Calculated properties

Formula  Symmetry  Case  Theory  Result  experiment
HgZnSeTe  R3m  under biaxial strain of -1.2% in the (0001) plane  GGA-PBE  lowest optical phonon frequency at Γ (imaginary shown as negative) 29.62 cm^-1  -
TaNb2AsO10  Pm  at p = 2.5 GPa  GLLB-SC  calculated bandgap energy 3.4 eV  -
Fe2Co2Ni3  I4mm  -  GGA-PBE  cell volume per atom 11 Å³ per atom  -
hcp elemental magnesium  P63/mmc  -  GGA-PBEsol  density 1.800 g cm⁻³; average nearest-neighbor distance ⟨dNN⟩ 3.154 Å; lattice parameter a 3.176 Å; lattice constant c 5.131 Å; avg. NN distance at the Mg site (12 neighbors) 3.165 Å  density = 1.74 g/cm³ (cast), a = 3.209, c = 5.209 Å (hcp)
Zr3Hf3N8  Imm2  -  r²SCAN  calculated minimum direct band gap 1.270 eV  -
ordered ZnSe0.5Te0.5  P-4m2  -  PW91  formation energy from the elements -0.6 eV atom⁻¹  -
C2/c clinoferrosilite (iron(II) metasilicate)  -  antiferromagnetic order between adjacent (001) planes  GGA-PBEsol  density 3.998 g cm⁻³; average nearest-neighbor distance ⟨dNN⟩ 1.709 Å  FeSiO3 (ferrosilite, orthorhombic, Pbca): density = 3.96 g/cm³
MnFeCo2Pt2Ni2  P4/mmm  -  GGA-PBE  lattice parameter a 3.776 Å; lattice constant c 14.12 Å; density 12.14 g cm⁻³; average nearest-neighbor distance ⟨dNN⟩ 2.523 Å  -